bare TiN(100) surface, Mo(CO)6 adsorbed on a full inhibitor layer of butyltrihydroxysilane (bound by Si(nBu)(OH)3 → SiC4H11O3* + ½ H2; 5.6 per nm²), less one molecule per cell,, supercell area of 1.78 nm²; transition-state theory on rev-vdW-DF2//r2SCAN+rVV10 (remark: not checked against measurements; its electronic state is in doubt; with estimated vibrations); Arrhenius activation energy of molecular desorption at 250 °C 0.39 eV; log10 of the rate constant for non-dissociative desorption in s⁻¹ at 150 °C 11.7; log10 of the rate constant for non-dissociative desorption in s⁻¹ at 250 °C 12.6
bare Cu(111), reaction Ru(PhEt)(Et-chd) → Ru(PhEt)* + Et-chd* (Ru(PhEt)(Et-chd) = (1-ethyl-1,4-cyclohexadiene)(ethylbenzene)ruthenium) at a full inhibitor layer of aniline (bound by aniline → C6H6N* + ½ H2; 5.4 per nm²), 1.48 nm² cell, gas at 10 Pa; transition-state theory on r2SCAN+rVV10 (remark: not checked against measurements; a surface atom is drawn up, over an unknown barrier; from a constrained structure, not a true saddle; with estimated vibrations); Arrhenius activation energy at 250 °C, relative to the adsorbed state 3.92 eV; log10 of the pre-exponential factor for the reaction from the adsorbed state in s⁻¹ at 250 °C 15.9; log k (base 10, k in s⁻¹) for the surface reaction from the adsorbed state at 250 °C -21.9; log10 γ (γ = reaction probability per collision) at 250 °C -35.5
amorphous SiO2 with 4.1×10¹⁴ OH/cm², reaction O-[C3H9Si]* + Co(iPr-amd)2 → O-Co(iPr-amd)* + [C3H9Si]iPr-amd (Co(iPr-amd)2 = bis(N,N'-diisopropylacetamidinato)cobalt) at a full inhibitor layer of (dimethylamino)trimethylsilane (bound by SiMe3(NMe2) + H* → SiC3H9* + C2H7N; 2.8 per nm²), less one molecule per cell,, 1.45 nm² supercell, gas pressure 10 Pa; transition-state theory on rev-vdW-DF2//r2SCAN+rVV10 (remark: not checked against measurements; a higher saddle may lie on the way; an unconfirmed saddle; one patch of a glass that a learned potential made; the separated products may be too high; the slab has a lower form; with estimated vibrations); log10 of the net rate per site in s⁻¹ at 150 °C, ignoring competing reactions -39.8; log10 of the net rate per site in s⁻¹ at 250 °C, ignoring competing reactions -33.2; log10 of the net rate per site in s⁻¹ at 350 °C, ignoring competing reactions -28.6
bare Pt(111), reaction C5H4N* + H2 → pyridine + H* at a full inhibitor layer of pyridine (bound by pyridine → C5H4N* + ½ H2; 4.2 per nm²), 1.67 nm² cell, gas at 10 Pa; transition-state theory on r2SCAN+rVV10 (remark: this method missed its lab check on layers' densities and losses); log10(k_des/s⁻¹) of the gaseous product at 250 °C 7.1; log10 γ (γ = reaction probability per collision) at 250 °C -5.7
bare Ru(0001) surface, reaction HfCp2Me2 → C12H15Hf* + H* (by C-H scission; HfCp2Me2 = bis(cyclopentadienyl)dimethylhafnium) at a full inhibitor layer of aniline (bound by aniline → C6H6N* + ½ H2; 1.9 per nm²), supercell area of 1.57 nm²; rev-vdW-DF2//r2SCAN+rVV10 (remark: not checked against measurements); ETS relative to the separated reactants -0.22 eV; Ea from the adsorbed state 0.50 eV; inhibitor-induced shift in transition-state energy (inhibited minus uninhibited surface, each at its best site) 0.81 eV; reaction energy from the separated reactants to the adsorbed products -0.94 eV
H-terminated Si0.5Ge0.5(100)-(2×1) (one H per dimer atom), MoO2Cl2 adsorbed, supercell area of 1.22 nm²; optB88-vdW//r2SCAN+rVV10 (remark: not checked against measurements; one random arrangement of the alloy); adsorption energy of the intact molecule, negative when bound -0.53 eV
aminated monoclinic HfO2(001), with 3.8 bridging NH2 and 3.8 bridging OH per nm², reaction N-H* + MoO2Cl2 → N-MoO2Cl* + HCl, 1.06 nm² cell, gas at 10 Pa; transition-state theory on ωB97M-V//r2SCAN+rVV10 (remark: r2SCAN+rVV10 missed its lab check on sticking probabilities; a higher saddle may lie on the way; the slab has a lower form); Arrhenius activation energy at 250 °C, relative to the adsorbed state 1.02 eV; log k (base 10, k in s⁻¹) for the surface reaction from the adsorbed state at 250 °C 2.7; log10 of the reverse rate constant in s⁻¹ at 250 °C 9.1; log10 γ (γ = reaction probability per collision) at 250 °C 0.0
β-Si3N4(0001) surface terminated with 6.0 Si-H and 6.0 NH groups per nm², MoCl5 adsorbed, supercell area of 1.50 nm²; optB88-vdW//r2SCAN+rVV10 (remark: not checked against measurements; includes a rearrangement of the surface; the adsorbed molecule has a nearly broken bond); adsorption energy of the intact molecule, negative when bound -0.54 eV
bare WC(0001) with an outermost W layer, MoF6 adsorbed, 0.88 nm² supercell, gas pressure 10 Pa; transition-state theory on rev-vdW-DF2//r2SCAN+rVV10 (remark: not checked against measurements); log10 θ_mol,eq (fractional, non-reactive) at 250 °C 0.0
Co native oxide surface model: wurtzite CoO(0001), 5.7 OH/nm², all bridging, reaction O-H* + MoO2Cl2 → O-MoO2Cl* + HCl at a full inhibitor layer of 3-hexyne (bound by hexyne + H* → C6H11*; 2.8 per nm²), less one molecule per cell,, supercell area of 1.40 nm²; rev-vdW-DF2//r2SCAN+rVV10 (remark: not checked against measurements; other bonds change too; this method nearly closes the oxide's gap); reaction energy from the separated reactants to the adsorbed products -1.67 eV; reaction energy including product desorption, relative to the separated reactants -1.67 eV
Mo(110)-(2×1)-O (0.5 ML, threefold hollow sites), MoO2Cl2 adsorbed on a full inhibitor layer of aniline (bound by aniline → C6H6N* + ½ H2; 3.9 per nm²), less one molecule per cell,, supercell area of 1.82 nm²; r2SCAN+rVV10; shortest O–Mo distance between the molecule and the surface (O in the molecule, Mo in the surface) 2.09 Å; shortest Mo–O distance between the molecule and the surface (Mo in the molecule, O in the surface) 2.09 Å; vertical distance of the precursor's Mo above the undisturbed layer's highest heavy atom -2.3 Å; net molecular charge in the adsorbed state (Bader partitioning) -0.73 e
Si(100)-(2×1), with one NH2 and one H on each dimer, and every NH2 on the same side of the row, reaction Si-H* + Ru(EtCp)2 → Si-Ru(EtCp)* + EtCpH (Ru(EtCp)2 = bis(ethylcyclopentadienyl)ruthenium) at a full inhibitor layer of butanethiol (bound by BuSH + NH2* → C4H9S* + NH3; 3.4 per nm²), less one molecule per cell,, 1.18 nm² cell; optB88-vdW//r2SCAN+rVV10 (remark: not checked against measurements); reaction energy from the separated reactants to the adsorbed products -0.14 eV